DFT results

compound & space group & system & functional & remark & result \\
\hline
tetragonal ZnSc2Zr3 & P4/mmm, No. 123 & - & BEEF-vdW & - & N(E) within ~0.2 eV of E_F 1.213 states/eV per atom \\
ZrV2Ru3 & P4/mmm & - & DFT-PBEsol & - & bulk resistivity at room temperature 43 μΩ-cm \\
tetragonal Cu2SrGeSi & I4mm, No. 107 & - & DFT-r2SCAN & - & N(E) within ~0.2 eV of E_F 0.307 states/eV per atom; orientationally averaged unscreened plasma frequency 5.847 eV; ħω_p,ab 5.404 eV; free-carrier plasma energy in the c direction 6.645 eV; orientationally averaged ρλ figure of merit 12.68 10⁻¹⁶ Ω m²; basal-plane ρλ 14.30 10⁻¹⁶ Ω m² \\
orthorhombic Co4La2Sb3As & Amm2, No. 38 & - & DFT-PBEsol & - & mean atomic volume 19 Å³/atom \\
orthorhombic VNa3S2Se2 & Cmm2, No. 35 & - & RS-DDH & - & calculated direct band gap 4.673 eV \\
orthorhombic ordered Ta1.5Nb2.5Pt & Amm2, No. 38 & +2.4% shear strain between [010] and [100] & DFT-r2SCAN & - & N(E) within ~0.2 eV of E_F 1.034 states/eV per atom; total energy per atom referenced to zero strain 1.689 meV per atom; shear stress 1.366 GPa \\
SrLaAgS3 & C2/m & - & PBEsol+D3(BJ) & doubtful: it includes the strain energy of another functional's geometry & E_f -1.8 eV atom⁻¹ \\
PbZn3S4 & I-42m & - & PET-MAD-S 1.6 (machine-learned potential) & - & E_f -0.8 eV atom⁻¹ \\
cubic Pd7Sb & Fm-3m, No. 225 & - & DFT-r2SCAN & - & N(E) within ~0.2 eV of E_F 1.151 states/eV per atom \\
monoclinic ordered W0.5Mo0.5Se2 & Cm, No. 8 & at 6 GPa & r2SCAN+D3(BJ) & - & lowest optical phonon frequency at Γ (imaginary shown as negative) 106.7 cm-1 \\
orthorhombic InAgZr2 & Cmmm, No. 65 & - & HSEsol+SOC & - & N(E) within ~0.2 eV of E_F 0.695 states/eV per atom; average band velocity magnitude at E_F 4.876 10⁵ m/s \\
Ge6SiC & P3m1 & +0.75% biaxial strain in the (0001) plane & DFT-PBEsol & - & N(E) within ~0.2 eV of E_F 0.100 states/eV per atom; total energy per atom referenced to zero strain 1.267 meV per atom; average in-plane stress (σ_xx + σ_yy)/2 (tensile > 0) 1.348 GPa \\